According to DFT (PBEsol), NdFeNi₄ (P-6m2, No. 187) (at 8 GPa) has a ΔV/V of -4.748 %.